Calculated properties

We ran r2SCAN+D3(BJ)-ATM+SOC on the (001) surface of Mg3WN3 in Cmcm (6.6 Å film) and found that its surface energy σ is 1.3 J/m^2. When a (001) slab of EuCrO₃ (~8 Å thick, outermost O replaced by Se) is calculated with DFT-PBEsol, the net magnetization is 1.8 μ_B/atom. We ran DFT-r2SCAN on a Hg substitutional on In (Hg_In) (12-fold site) in LaFeIn₅ in P4/mmm (1/20 substitution) (remark: not the ground state) and found that its lattice parameter along the a axis is 4.702 Å, its c is 7.716 Å, its average bond length at the dopant site (12 nearest neighbors) is 3.343 Å and its per-atom volume change ΔV/V_0 is -0.130 %. We ran MS1 on Zn₂AlGa₃Se₄S₄ in P222 and found that its CBM effective mass is 0.22 m0. We ran HSEsol on the (110) MgScNiCu surface in F-43m (6.6 Å slab) and found that its DOS within ~0.2 eV of E_F is 0.610 states/eV per atom. When a Ga substitutional on Sn (Ga_Sn) in kesterite-type Cu₂ZnSnSe₄ (1/4 substitution) is calculated with DFT-HSE06 (remark: doubtful), the computed largest gap near E_F is 0.862 eV. In experiments on undoped Cu2ZnSnSe4 (tetragonal, I-4), the band gap is 1.0 eV. We ran DFT (LDA) on a neutral Mn vacancy (V_Mn) in Mn₂SCl₂ in C2/m (30-atom cell, μ_i = μ_i(pure element)) (remark: doubtful: it includes the strain energy of another functional's geometry) and found that its formation enthalpy is 1.4 eV. When the (010) surface of Ca2AuGe2 in C2/m (6.6 Å film) is calculated with r2SCAN+SOC, the WF is 3.7 eV.